Calculated properties

crystal; symmetry; theory; remark; result
RbLi2ScAs2; P-3m1, No. 164; HSE03; -; calculated lowest direct band-gap energy E_dir 1.438 eV
KRhS2; P-3m1, No. 164; PBEsol; doubtful; εs 11.8